Simulation summary

compound	space group	system	method	remark	result
α-cristobalite SiO2(101) with 4.9 single silanols per nm²	-	reaction O-SiH(NMe2)2* + H → O-SiH(NMe2)* + HNMe2 (ligand's removal by a hydrogen atom; following O-H* + SiH(NMe2)3 → O-SiH(NMe2)2* + HNMe2; the grafted Si is bonded to one O of the surface), 1.63 nm² cell	r2SCAN+rVV10	the saddle covers only part of the step	d(H–N) at the TS (bond formed) 1.28 Å; d(Si–N) at the TS (bond cleaved) 1.79 Å; lower bound on ν_imag at the transition state 924 1/cm
the reaction SiH3SiHSiH3* → SiH3SiH* + SiH3* on Co/Si-terminated CoSi2(110)	-	-	r2SCAN+rVV10//rev-vdW-DF2	the same calculation in rev-vdW-DF2 missed its lab check; an adsorbate has partly split; the barrier may be far too high, as the path may not begin at the reactant's lowest pose; no saddle, as the path falls straight to the products	energy of the highest point on the proposed path relative to the adsorbed reactant 0.87 eV
B-covered Ru(10-15) surface (atomic B adlayer)	-	lateral cell area: 1.35 nm²	optB88-vdW//rev-vdW-DF2	the surface itself rearranges	average formation energy per adsorbate at a coverage of 5.9 nm⁻², relative to gas-phase BH3 and H2 -1.51 eV; average formation energy per adsorbate at a coverage of 8.9 nm⁻², relative to gas-phase BH3 and H2 -1.49 eV; average formation energy per adsorbate at a coverage of 11.8 nm⁻², relative to gas-phase BH3 and H2 -1.47 eV; average formation energy per adsorbate at a coverage of 14.8 nm⁻², relative to gas-phase BH3 and H2 -1.37 eV; average formation energy per adsorbate at a coverage of 23.6 nm⁻², relative to gas-phase BH3 and H2 -1.22 eV
F occupying the oxygen site in amorphous 5:1:6 In-Ga-Zn oxide	-	host O site with In/Zn/In/Zn neighbours originally at 2.03/2.05/2.09/2.44 Å, EF at CB minimum, w.r.t. ½F2 and ½O2	r2SCAN	a learned potential made the glass; not checked against measurements; one site in one model	defect formation energy, q = +1 -1.68 eV
SiH2Cl* → SiHCl* + H* on the Sc/Si-terminated ScSi(010) surface (lattice constants c < a < b)	-	-	optB88-vdW//rev-vdW-DF2	the same calculation in rev-vdW-DF2 missed its lab check; no saddle, as the path falls straight to the products; the top lies below the separated reactants or products	energy of the highest point on the proposed path relative to the adsorbed reactant 0.15 eV
amorphous SiCN:H dielectric whose H atomic fraction is 39% (represented by Si36N22C28H54)	-	reaction Si-H + HCl → Si-Cl + H2 of one molecule with one Si-H bond, at one 1.5 Å bond picked for a low product, with the attacked Si bonded to 1 H, 1 N and 2 C, and the leaving H to 1 Si	r2SCAN+rVV10	this method missed its lab check on reaction energies; the glass is a bond-switching model	reaction free energy (25 °C, 1 bar of each gas, by-product in the gas phase) -1.20 eV; reaction free energy (400 °C, 1 bar of each gas, by-product in the gas phase) -1.12 eV; reaction free energy (900 °C, 1 bar of each gas, by-product in the gas phase) -1.04 eV
calcium- and hafnium-codoped wurtzite GaN, with 8.33% and 8.33% of cation sites occupied, respectively	-	(0001)-oriented film at +2% biaxial strain, single Ga40Ca4Hf4N48 special quasirandom structure	r2SCAN+rVV10	-	cell volume per cation 24.68 Å3; c/a lattice parameter ratio 1.547; average internal structural parameter u 0.3884; average in-plane stress (positive = tensile, negative = compressive) 6.6 GPa
β-trisilicon tetranitride	-	interstitial carbon (C_i), charge 0, spin 1, about Cs symmetry, nucleus: Si with 3 N at 1.71 to 1.74 Å and 1 C at 1.86 Å, 2.35 Å from the atom with the most spin	HSE06	the isotropic part lacks core polarization	²⁹Si principal hyperfine coupling constant (smallest in magnitude) -37.8 MHz; ²⁹Si A-tensor principal component of second-largest magnitude -38.5 MHz; largest-magnitude principal component of A(²⁹Si) -49.2 MHz
two-atom system of uncharged Ar and Re in free space	-	lowest-lying state found, measured from the free-atom dissociation limit	scalar-relativistic PBE0	not checked against measurements; lacks spin-orbit coupling, which matters here	interaction energy at a separation of 1 Å 141.9 eV; interaction energy at a separation of 1.1 Å 92.01 eV; interaction energy at a separation of 1.2 Å 60.77 eV; interaction energy at a separation of 1.3 Å 40.59 eV; interaction energy at a separation of 1.4 Å 27.27 eV; interaction energy at a separation of 1.5 Å 18.48 eV
gaseous HfCpMe	-	name: (cyclopentadienyl)(methyl)hafnium	ωB97X-D3(BJ)	-	minimum Hf–C distance between central atom and ligand 2.225 Å; longest Hf(center)–C(ligand) distance 2.545 Å; angle at Hf between C and the center of the Cp ring 178 degrees
gas-phase reaction Hf(CH3O)3Cp + Si(O)(OSiH3)2 → Hf(OSi(OCH3)(OSiH3)2)(CH3O)2Cp	-	second reactant: a molecular model of a silanone, which is an Si=O; surface modeled: silica	ωB97X-D3(BJ)	-	ΔSr(T = 298 K, P = 1 bar) -213.8 J/(mol K); ΔZPVE from reactants to products 9.9 kJ/mol
HCl* → Cl* + H* on Cl-precovered Rh(111) (4.0 Cl atoms/nm²)	-	lateral cell area: 1.01 nm²	harmonic transition-state theory on rev-vdW-DF2	this method missed its lab check on clean surfaces' barriers; an adsorbed state may be short-lived; the saddle is mainly another motion than the bond's breaking	base-10 logarithm of the forward reaction rate constant in s⁻¹ at 200 °C 13.0; base-10 logarithm of the forward reaction rate constant in s⁻¹ at 300 °C 13.1; base-10 logarithm of the forward reaction rate constant in s⁻¹ at 400 °C 13.0
the Σ51 (551)[1-10] symmetric tilt grain boundary in rock-salt TaC	-	-	r2SCAN	not checked against measurements	W_sep (to plain, relaxed crystal faces) 5.19 J/m^2; single-crystal cleavage work parallel to the boundary planes 7.12 J/m^2
amorphous InGaZnO4 of low density (4.75 g/cm³)	-	24 Zn atoms, defect-free, quenched sample 2	r2SCAN	not checked against measurements; a learned potential made the glass	mean initial-state Zn 1s BE shift of the 4 atoms with 3 O nearest neighbors (vs. the overall Zn mean) 0.64 eV; mean initial-state Zn 1s BE shift of the 18 atoms with 4 O nearest neighbors (vs. the overall Zn mean) -0.10 eV
gas-phase dissociative ionization e⁻ + SnH3Et → SnH2Et⁺ + H + 2 e⁻	-	-	r2SCAN-D4//ωB97X-D3(BJ)	not checked against measurements	thermochemical threshold at 0 K 10.20 eV
OsAl	Pm-3m, No. 221	interstitial fluorine (F_i), F absorbed from F2 gas into its preferred site, coordinated to 2 Al and 2 Os	RPBE on rescaled r2SCAN geometries	not checked against measurements	energy of solution ΔE_sol (ZPE not included) 1.59 eV; energy of solution corrected for zero-point vibrations using r2SCAN frequencies 1.62 eV